Computed values

GeClBr in #12, at 1 GPa by r2SCAN+rVV10 -> cell volume per atom 27.1 A^3/atom
infinite-layer CaCuO2, +3% biaxial strain in the (100) plane by SOGGA -> cell volume per atom 12.0 A^3/atom
Zr3TiS8 in P1 by r²SCAN -> cell volume per atom 20.0 A^3/atom
InBiTa2O8 in #2, -0.8% biaxial strain in the (001) plane by GGA-PBEsol -> cell volume per atom 12.6 A^3/atom
CdPtSn2O6 in #65, at 6 GPa by HSE -> cell volume per atom 12.1 A^3/atom
NbCo2B4 in #71 by r²SCAN -> cell volume per atom 8.4 A^3/atom
Ti4TaV3Mn2 in Amm2, +3% uniaxial strain along [100] by HSE -> cell volume per atom 14.7 A^3/atom
TiTaNb in #107 by DFT-LDA -> cell volume per atom 16.8 A^3/atom
Ti5Te in C2/m by GGA-PBEsol -> cell volume per atom 17.2 A^3/atom
SrPtP2 in P2/m by GGA-PBEsol -> cell volume per atom 21.1 A^3/atom
Zn2SnSiAs4 in #121, at 1 GPa by MACE-MPA-0 (machine-learned potential) -> cell volume per atom 23.8 A^3/atom
Mg2STe in #156, +2.25% biaxial strain in the (0001) plane by GGA-PBEsol -> cell volume per atom 28.1 A^3/atom
rhombohedral Ni3C by HSE -> cell volume per atom 9.5 A^3/atom
Li2YLuS4 in #119 by GGA-PBEsol -> cell volume per atom 19.3 A^3/atom
Cu2GaAsSe4 in #121 by CAM-B3LYP -> cell volume per atom 23.7 A^3/atom
HfRh2Zn in #225 by HISS -> cell volume per atom 15.0 A^3/atom